[r2SCAN, from the optical spectrum] Cu6Ge19O32 (P2/m), wavelength: 555, thickness: 200: conduction-electron plasma energy = 2.10 eV
[r²SCAN] VO2 (Pbcn): calculated Eg = 0.0 eV [experiment: VO2 (P21/c): band gap = 0.6 eV (298 K)]
[phonons alone in r2SCAN, at 300 K] YCa2Sr6O9 (P-3m1): electronic mean free path ℓ at T = 300 K from r²SCAN, with any spin–orbit coupling correction included = 5.9 nm, phonon contribution to the electrical resistivity at 300 K = 127.88 micro-ohm cm
[strained cells' stresses (r2SCAN+rVV10)] Sc2TeS2 (Immm), temperature: 300, bands: hse06, carriers: electrons, doping: 19: input longitudinal modulus for the AMSET calculation = 103 GPa
[r²SCAN] Nb7BaO9 (P4/mmm): shear modulus G = 131 GPa, modulus of elasticity in tension = 328 GPa
[r²SCAN] BeBaK2I4Br2 (Cmc21): ΔEf = -1.6 eV atom⁻¹
[HSE06] BeMg3Se4 (I-42m): calculated Eg^dir = 3.73 eV, calculated density = 3.47 g cm⁻³
[r2SCAN+rVV10] BiTl (P21/m): decomposition energy (negative if stable) = 27 meV atom⁻¹, DOS(EF) = 0.46 per eV per atom
[Boltzmann equation in r2SCAN] WSr3O6 (P21/c): fractional contribution of intermode tunnelling to κph at T = 300 K from the phonon Boltzmann equation in r2SCAN = 27.29 %, lattice thermal conductivity anisotropy ratio κ_max/κ_min at 300 K (BTE, r2SCAN) = 1.15, smallest principal value of the lattice thermal conductivity tensor at 300 K from the Boltzmann transport equation with r²SCAN = 1.64 W m-1 K-1, average relative linewidth ⟨Γ/ω⟩ at 300 K from the r2SCAN phonon Boltzmann equation = 5.04 %, avg. lattice thermal conductivity (LTC) at 300 K with the r2SCAN meta-GGA = 1.7 W m-1 K-1
[r²SCAN] rutile TiO2: shear modulus G = 121 GPa, modulus of elasticity in tension = 309 GPa [experiment: shear modulus = 112.4 GPa (rutile, ultrasonic), Young's modulus = 283 GPa (rutile, ceramic)]
[r²SCAN] Bi3Li3Te2O12 (Ia-3d): shear modulus G = 50 GPa, modulus of elasticity in tension = 131 GPa
[r2SCAN+U] Cr2Ni2Ge2O9 (P-3c1): ΔEf = -1.9 eV atom⁻¹
[PBEsol] Ca3InO4 (Pm-3m): calculated density = 4.48 g cm⁻³, decomposition energy (negative if stable) = 106 meV atom⁻¹, DOS(EF) = 0.11 per eV per atom
[r²SCAN] SmB3O6 (Pca21), temperature: 300: lattice contribution to the c-axis thermal conductivity at 300 K from Boltzmann transport theory at the r2SCAN level = 9.46 W m-1 K-1, relative increase in r²SCAN κ_lat at T = 300 K on removing phonon-isotope scattering = 4.8 %
[r2SCAN+rVV10] InSb3S6 (P21/m): ΔEf = -0.4 eV atom⁻¹
[r²SCAN] GeTe2(101) surface (I-42d) (remark: may be polar): surface formation energy = 0.4 J m-2
[r²SCAN] InSc4CdO8 (F-43m): calculated density = 4.81 g cm⁻³, decomposition energy (negative if stable) = 127 meV atom⁻¹, E_coh = 6.07 eV atom⁻¹, DOS(EF) = 0.25 per eV per atom
[a fit to the RPA's screening (on r2SCAN's bands)] Al2CuNaTe4 (C2): range-separation parameter = 1.12 Å⁻¹
[r2SCAN+U] MgMoO4 (P21/c): net spin moment = 0.0 μB per atom
[HSE06] ZnHgCs4P2 (R-3m): ΔEf = -0.3 eV atom⁻¹
[HSE06] ZrTiO4 (P2/c): net spin moment = 0.0 μB per atom
[r2SCAN, static, by perturbation theory] TlNbI3Br2Cl (P1): maximum static SHG coefficient for parallel polarizations = 77.70 pm/V, powder-averaged static SHG coefficient = 39.48 pm/V
[HSE06] PaTlO3 (Pm-3m): V/N = 17 Å³ per atom
[HSEsol] SnScCsS4 (C2/m): V/N = 28 Å³ per atom
[Meep, on r2SCAN with the gap of HSE06] PbSc2Te3Se (Pnma): extinction ratio of the wire-grid polariser at a wavelength of 365 nm = 39.5 dB, wire-grid polarizer transmittance at 365 nm = 62 %
[r²SCAN] InTl3Sb2Te2Se4 (P2/m): net spin moment = 0.0 μB per atom
[r2SCAN+rVV10] ZnCdHg (Ama2): calculated density = 10.56 g cm⁻³, decomposition energy (negative if stable) = 80 meV atom⁻¹, E_coh = 1.18 eV atom⁻¹, DOS(EF) = 0.22 per eV per atom
[r2SCAN+rVV10] CdTlRbSe3 (C2): incompressibility = 27 GPa
[PBEsol] Tm5Pb3Ge (P63/mcm), (11-20) surface: work function Φ = 3.8 eV
[r2SCAN+rVV10] Ge3Te2Se (P3m1): shear modulus G = 28 GPa, modulus of elasticity in tension = 67 GPa
[r2SCAN, with independent particles] Nb3Ge (P42/n): k_film(193 nm) = 2.43, index of refraction of the film at 193 nm = 1.67, thickness needed to block 193 nm light to OD 3 = 44 nm
[r²SCAN] HgAg2GeS4 (I-4): V/N = 23 Å³ per atom